MS-B86bl gives YVN2 (space group P6_3/mmc) (remark: doubtful: the gap is so narrow that the bands may be crossed or inverted) a calculated bandgap energy of 0.05 eV.
LDA (VWN) predicts that CoPt8 (space group I4/mmm) (external pressure of 5 GPa) has a calculated bandgap energy of 0.00 eV.
PET-OMat-S (machine-learned potential) predicts that TiPd2Cu (space group I4/mmm) has a C44 of 92.17 GPa, a VRH Poisson's ratio of 0.307, a longitudinal acoustic velocity (polycrystalline average) of 5.179 km s⁻¹, a shear sound speed (polycrystalline) of 2.734 km s⁻¹ and a θD from elastic constants of 374.0 K.
vdW-DF3-opt2 predicts that Hf3Te2Se (space group R32) has a lowest optical phonon frequency at Γ (imaginary shown as negative) of 88.50 cm^-1.
HSE06 gives Sn2W2S3Se5 (space group Pm) a calculated bandgap energy of 0.00 eV.
HSE06 gives ScGaN2 (space group P2/m) (under biaxial strain of +2.4% in the (100) plane, other dimensions fixed) a calculated bandgap energy of 2.38 eV.
HSE06 gives Mg2BeHgZn2Te3S3 (space group P1) (remark: doubtful: it includes the strain energy of another functional's geometry) an enthalpy of formation of -0.80 eV per atom.
PBEsol gives Cd3Hg2SeTe4 (space group R3m) ((10-10)-plane biaxial strain: -2.4%) (remark: without LO-TO splitting) a highest phonon wavenumber at q = 0 (without LO–TO splitting) of 168 cm^-1.
r²SCAN predicts that Cs2VI3F (space group Immm) (under uniaxial strain of +2% in the [010] direction) (remark: without LO-TO splitting) has a highest phonon wavenumber at q = 0 (without LO–TO splitting) of 272 cm^-1.
PBEsol predicts that NaLuRuH6 (space group F-43m) (remark: without LO-TO splitting) has a highest phonon wavenumber at q = 0 (without LO–TO splitting) of 1867 cm^-1.
r²SCAN predicts that SrCa2Ni3Si6 (space group C2/m) has an enthalpy of formation of -0.58 eV per atom.
TASK gives CsLiTa2O6 (space group Pmm2) (remark: doubtful) a directional harmonic mean hole mass ⟨1/mh*⟩⁻¹ of 2.119 mₑ.